H interstitial near the Al2O3/Al0.25Ga0.75N(0001) interface, interface 1: amorphous Al2O3 on the (0001) Ga-terminated face of Al0.25Ga0.75N, site 5.1 Å into the Al2O3, bonded to 1 O at q = +1, to 2 Al at q = -1 / DFT-r2SCAN (remark: one site in one model; a metastable level in HSE06; the H stays a proton, with its electrons on the stack's own atoms; its depth differs with its charge; the same calculation in HSE06 missed its lab check) / thermodynamic charge-state transition energy (0/-1) from the valence band top of Al0.25Ga0.75N: 0.93 eV
Ga at the Si site near the Si3N4-on-Al0.25Ga0.75N polar-face interfaces, 5.6 Å into amorphous Si3N4 from interface 1 (metal-polar Al0.25Ga0.75N(0001)/Si3N4), site bonded to 4 N / TASK (remark: one site in one model; the same calculation in HSE06 missed its lab check) / thermodynamic charge-state transition energy (0/-1) from the valence band top of Al0.25Ga0.75N: 1.11 eV
an N vacancy near the interface of SiO2 on the polar faces of Al0.25Ga0.75N, 5.8 Å into the Al0.25Ga0.75N from interface 2, the N face, (000-1), of Al0.25Ga0.75N against SiO2, at a site bonded to 2 Al + 2 Ga / HISS (remark: one site in one model; a metastable level in HSE06; includes a wider rearrangement of the stack; not converged with the cell's size; an unsure charge correction; the same calculation in HSE06 missed its lab check) / thermodynamic charge-state transition energy (+3/+2) from the valence band top of Al0.25Ga0.75N: 1.31 eV